DFT results

Task: estimate the r2SCAN result for RhSrAs (space group P2_13, cubic).
Answer: calculated band gap E_g 0.00 eV

Q: What does HSE06 give for a film with its surfaces parallel to the (100) planes of MnNaRb2F6 (about 12 Å thick)?
A: The calculated band gap E_g is 3.54 eV.

Q: What does PBEsol give for the (010) surface of Sr2Bi2O2Se3 (space group C2/m) (6.1 Å film)?
A: The calculated band gap E_g is 0.00 eV.

Q: What does HSE06 give for the (010) surface of In2Al (space group Fddd) (9.7 Å film)?
A: The calculated band gap E_g is 0.00 eV.

Task: estimate the N12 result for the (100) surface of BaGa3Al (space group I4mm) (6.8 Å film).
Answer: calculated band gap E_g 0.00 eV

Q: What does r²SCAN+D3(BJ)-ATM give for the (11-20) surface of In2Al2P3As (space group P3m1) (10.1 Å film)?
A: The calculated band gap E_g is 1.90 eV.

Q: What does PBEsol give for hexagonal close-packed Y?
A: The calculated band gap E_g is 0.00 eV.
Experimentally, it has a band gap of 0 eV (α, a metal, no gap).

Q: What does HSE06 give for HgCd4S5 (space group Imm2, orthorhombic)?
A: The calculated band gap E_g is 1.71 eV.